DFT results

[PET-OMAD-S (machine-learned potential)] NbSn₂Se₅S (Cm) (remark: doubtful: it includes the strain energy of another functional's geometry): ΔH_mix relative to NbSn₂S₆ (C2/m) and NbSn₂Se₆ (C2/m) = -3.846 meV/atom